Q: What does PBEsol on rescaled r2SCAN geometries (VASP) give for V substituting for C at an intrinsic stacking fault (ISF) on (111) in carbon (C) (#227) (+1 charge state, referenced to the corresponding site in the bulk) (remark: not checked against measurements; a lower structure may be missing)?
A: The E_site at d = 0.3 Å from the fault center (hexagonal layer) is -0.455 eV and the E_site at d = 1.8 Å from the fault center (hexagonal layer) is 0.329 eV.

Task: estimate the harmonic transition-state theory on r2SCAN+rVV10//rev-vdW-DF2 result for the reaction Ni(Me-amd)2* → Ni(CH3NC(CH3)NCH2)(Me-amd)* + H* on Al/Ni-terminated NiAl(110) precovered with 21.9 Ni per nm² (1.64 nm² cell, Me-amd: N,N'-dimethylacetamidinate) (remark: the same calculation in rev-vdW-DF2 missed its lab check on clean surfaces' barriers; the surface itself rearranges; may include the slab's own magnetism; the program warned about an electronic state; may be too fast, as any rise to the separated fragments isn't counted).
Answer: log10(kf/s⁻¹) at 200 °C 9.4, log10(kf/s⁻¹) at 300 °C 10.1 and log10(kf/s⁻¹) at 400 °C 10.7